Compound, Space group, Method, Bulk modulus [GPa], measured
AlGaBP3, P3m1, PET-OMAD-S (machine-learned potential), 97, -
carborundum, Imm2, GGA-PBEsol, 191, SiC (phase not stated): bulk modulus 234 GPa
In2PN, P-4m2, GGA-PBEsol, 92, -
AlCuAg, P3m1, SevenNet-0 (machine-learned potential), 106, -